Calculated properties

Calculations on HfB<sub>2</sub> [Cmmm] with PBEsol yield a near-Fermi-level density of states (DOS, window half-width ≈ 0.4 eV) of 0.091 states/eV per atom, an intraband plasma frequency ω<sub>p</sub> (isotropic average) of 4.709 eV and a directionally averaged resistivity–mean free path product of 21.81 10⁻¹⁶ Ω m².

With PBEsol, we obtain for a neutral N vacancy defect (VN) in Hf<sub>2</sub>CN [R-3m] (28-atom cell) a near-Fermi-level density of states (DOS, window half-width ≈ 0.4 eV) of 0.217 states/eV per atom.

Calculations on N substituting for C in Zr2CS MAX phase [P63/mmc] (1 in 8) with PBE yield a near-Fermi-level density of states (DOS, window half-width ≈ 0.4 eV) of 0.250 states/eV per atom.

Calculations on a neutral N vacancy defect (Va<sub>N</sub>) (next to 3 Nb and 3 V) in VNb<sub>2</sub>N<sub>3</sub> [P-6m2] (24-atom cell) with PBE yield a near-Fermi-level density of states (DOS, window half-width ≈ 0.4 eV) of 0.397 states/eV per atom, an electron spin polarization in an energy window around E<sub>F</sub> of 10.00 %, a total magnetization of the cell of 0.845 μ_B and a highest spin magnetic moment among all atomic sites of 0.254 μ_B.

With PBE, we obtain for a substitutional B atom (BGe) (site 2 of 2) in R8 Ge (1 in 32) a near-Fermi-level density of states (DOS, window half-width ≈ 0.4 eV) of 0.134 states/eV per atom.

Calculations on Ga<sub>2</sub>FeHf<sub>6</sub> [P-62m] with r2SCAN yield a near-Fermi-level density of states (DOS, window half-width ≈ 0.4 eV) of 0.912 states/eV per atom.

Calculations on a neutral As vacancy defect (VAs) in Ni<sub>2</sub>AsSb [P-6m2] (32-atom cell) with PBE yield a near-Fermi-level density of states (DOS, window half-width ≈ 0.4 eV) of 0.583 states/eV per atom.

With LDA, we obtain for a neutral Fe-on-Ni antisite (next to 4 Ni and 8 Pt) in FePt4Ni3 [P-4m2] (32-atom cell) a near-Fermi-level density of states (DOS, window half-width ≈ 0.4 eV) of 1.287 states/eV per atom, an electron spin polarization in an energy window around E<sub>F</sub> of -22.25 %, a total magnetization of the cell of 24.86 μ_B and a highest spin magnetic moment among all atomic sites of 2.796 μ_B.

With PBEsol, we obtain for Zn at the Al position (ZnAl) (site 4 of 5) in Al<sub>7</sub>Cd [P2/m] (7.14% Zn) a near-Fermi-level density of states (DOS, window half-width ≈ 0.4 eV) of 0.396 states/eV per atom.

With r2SCAN+rVV10, we obtain for In at the Sb position (InSb) in GaGe<sub>2</sub>SbTe<sub>5</sub> [P3m1] (1 in 4) a near-Fermi-level density of states (DOS, window half-width ≈ 0.4 eV) of 0.326 states/eV per atom.

With LDA, we obtain for As at the Ge position (AsGe) (next to 2 Ge, 1 Ir and 5 Pt) in Pt<sub>3</sub>IrGe<sub>2</sub>Si<sub>2</sub> [Pm] (12.5% As) a near-Fermi-level density of states (DOS, window half-width ≈ 0.4 eV) of 0.286 states/eV per atom.

With PBEsol, we obtain for Sn substituting for Al (site 5 of 5) in Ca2CuAl7 [Cmm2] (1 in 21) a near-Fermi-level density of states (DOS, window half-width ≈ 0.4 eV) of 0.281 states/eV per atom.